First-principles data

Ni₂Ag₃ in #166; r2SCAN (remark: without LO-TO splitting); highest Γ-point phonon frequency: 225 cm^-1
Rb₄AuI₃ in #65, external pressure of 2 GPa; PBEsol (remark: without LO-TO splitting); highest Γ-point phonon frequency: 113 cm^-1
AlP in P42/mnm, +3% biaxial strain in the (100) plane, other dimensions held; PBEsol (remark: without LO-TO splitting); highest Γ-point phonon frequency: 421 cm^-1
chalcopyrite zinc tin nitride in #122, (001) in-plane biaxial strain of +0.5%; HSE06 (remark: without LO-TO splitting); highest Γ-point phonon frequency: 683 cm^-1
Ca₂Pt₃Au in #166; r2SCAN (remark: without LO-TO splitting); highest Γ-point phonon frequency: 215 cm^-1
YTiCu₂ in #123; PET-OMat-S (machine-learned potential) (remark: without LO-TO splitting); highest Γ-point phonon frequency: 191 cm^-1
chlorine pentafluoride (ClF₅) in #36; HSE06+D3(BJ) (remark: without LO-TO splitting); highest Γ-point phonon frequency: 789 cm^-1
BeGaAlTe₄ in #82, (001) in-plane biaxial strain of +1.6%; HISS+SOC (remark: without LO-TO splitting); highest Γ-point phonon frequency: 450 cm^-1